First-principles data

## Be3Ni gate on a-HfSiO4
r²SCAN results
remark: a learned potential made the glass; this method failed a lab check: effective work function on HfO₂
effective work function (EWF): 4.043 eV

## crystalline Au3V gate on a-ZrO2
r²SCAN results
remark: a learned potential made the glass; this method failed its lab check
effective work function (EWF): 4.408 eV

## largely disordered CaCd gate on a-Al2O3, with 2 O/nm² at the interface
r²SCAN results
remark: a learned potential made the glass; this method failed its lab check
effective work function (EWF): 3.025 eV

## Os gate on a-Al2O3
r²SCAN results
remark: a learned potential made the glass; this method failed a lab check: effective work function on HfO₂
effective work function (EWF): 4.495 eV

## NbPb gate on a-HfO2
r²SCAN results
remark: a learned potential made the glass; this method failed a lab check: effective work function on HfO₂
effective work function (EWF): 4.316 eV

## crystalline TaVC2 gate on a-HfO2, with 2 O/nm² at the interface
r²SCAN results
remark: a learned potential made the glass; this method failed its lab check
effective work function (EWF): 4.800 eV

## crystalline HfNb gate on a-HfSiO4, with 4.5 O/nm² at the interface
r²SCAN results
remark: a learned potential made the glass; this method failed its lab check
effective work function (EWF): 3.996 eV

## largely disordered NbTl gate on a-Al2O3, with 4.5 O/nm² at the interface
r²SCAN results
remark: a learned potential made the glass; this method failed its lab check
effective work function (EWF): 4.604 eV

## crystalline Pt3Ir gate on a-Al2O3, with 2 O/nm² at the interface
r²SCAN results
remark: a learned potential made the glass; this method failed its lab check
effective work function (EWF): 6.012 eV

## largely disordered Be3W gate on a-Al2O3, with 2 O/nm² at the interface
r²SCAN results
remark: a learned potential made the glass; this method failed its lab check
effective work function (EWF): 4.053 eV

## crystalline HfNbN2 gate on a-HfSiO4
r²SCAN results
remark: a learned potential made the glass; this method failed its lab check
effective work function (EWF): 5.234 eV